Calculated properties

Within r2SCAN meta-GGA, an O atom (bonded to 1 In, 1 Ga and 2 Zn; 3.50 Å from the defect) at an O vacancy holding one H (charge -1; as H on metal; the missing O was bonded to 1 In, 1 Ga and 1 Zn; nearest metals Ga at 1.4 Å, In at 1.7 Å, Zn at 2.2 Å, Zn at 3.3 Å and In at 3.5 Å) in InGaZnO₄ (amorphous) (remark: not checked against measurements; a learned potential made the glass; metals trap two of the electrons, and in HSE06 such forms are almost never as stable as charge +1; without the cell's charged background, about 0.2 eV higher per unit of positive charge; with the core hole its sign may differ) is found to have an initial-state O 1s binding-energy shift (relative to its element's mean in the defect-free film) of -0.16 eV and an initial-state O 1s binding-energy shift (relative to the same atom without the defect) of -0.08 eV.